Simulation summary

Calculations on a neutral manganese-site vacancy in CaMnNiP2 in I-4m2 (25-atom cell, chemical potentials of the pure elements) with AM05 (remark: doubtful: it includes the strain energy of another functional's geometry) yield a defect formation energy of 0.81 eV.
With r²SCAN, we obtain for a neutral native titanium interstitial in ordered Hf0.75Ti0.25SSe in P-3m1 (36-atom cell, chemical potentials of the pure elements) (remark: doubtful: it includes the strain energy of another functional's geometry) a defect formation energy of -1.12 eV.
Calculations on In4GaAl2As7 in Cm with r²SCAN+D3(BJ) yield a calculated widest gap near the Fermi level of 0.770 eV and a calculated gap between filled and empty levels of 0.770 eV.
Calculations on Au2SnBi2 in P21/m with MACE-MPA-0 (machine-learned potential) yield an energy of formation of -0.06 eV per atom.
Calculations on a neutral tin-site vacancy (next to 4 Ge) in SnGe4Si in Pm (simulation box of 24 atoms) with PBEsol yield a density of states within about 0.4 eV of the Fermi level of 0.226 states/eV per atom.
Calculations on the (11-20) surface of Sc3Zn2Ga in P-3m1 (7.0 Å film) with r²SCAN yield a work function of 3.99 eV.
Calculations on Au9Ag2Sn in P4/mmm with r²SCAN yield a density of states within about 0.4 eV of the Fermi level of 0.322 states/eV per atom.
With rVV10, we obtain for an atomically thin sheet of RhSbSe4 in C2/m (2-layer stack) a cleavage energy of 0.46 J/m².
With v2-sregTM, we obtain for BaAu3Ge in I4mm a density of states within about 0.2 eV of the Fermi level of 0.431 states/eV per atom.
Calculations on a neutral copper-site vacancy (site 2 of 4) in Pt5Cu4 in P1 (platinum-rich, 36 atoms/cell) with r²SCAN yield a defect formation energy of 0.98 eV.
Calculations on a zinc substitutional on silver in AgCu6 in I4/mmm (1 in every 5 substituted) with r²SCAN yield a density of states within about 0.4 eV of the Fermi level of 0.279 states/eV per atom.
With PBEsol, we obtain for a calcium substitutional on zinc (site 2 of 2) in 4H-zinc monosulfide (1 in every 16 substituted) a substitution energy of -1.42 eV.
Calculations on a neutral Te vacancy in Mo2SSe2Te in Pmn21 (24-atom cell, from the pure elements) with MS-B86bl (remark: doubtful: it includes the strain energy of another functional's geometry) yield a defect formation energy of 1.95 eV.
Calculations on ScGaAlP3 in C222 with TASK yield a calculated band gap of 2.29 eV.
Calculations on the (100) face of Ba2HgSb2 in Cmc21 (9.7-Å-thick slab) with HSE06 yield a surface energy of 0.51 J/m².
Calculations on the (100) face of NaCaClBr2 in Cmcm (8.2-Å-thick slab) with r²SCAN yield an ionization potential of 6.50 eV.